compound  system  theory  remark  d_min(W_ads-Ta_surf) [Å]
adsorption structure of WCl5 on unterminated cubic TaN(100), distorted  0.65 intact molecules per nm²  rev-vdW-DF2  the thin slab distorts; the surface is metastable, as it has a lower form  2.74